formula, space group, system, theory, V/N [A^3/atom]
MnNbO₇Sc₂, "Cm, No. 8", -, HISS, 13
F₂O₆P₂Se, "P-3, No. 147", -, BEEF-vdW, 14
AgSn₄, "Ccce, No. 68", -, SevenNet-0 (machine-learned potential), 27
MgO₄SnZn, "Imma, No. 74", -, WC, 12
As₆Ga₇P, "I-4m2, No. 119", -, HSE06, 23
TiIrCu, Cmcm, -, BEEF-vdW, 14
BrH₄ILiNaO₂, "Pm, No. 6", under 8 GPa, HSE06, 13
AlBrO₄Sb₂, "P4/mmm, No. 123", -, HSE06, 14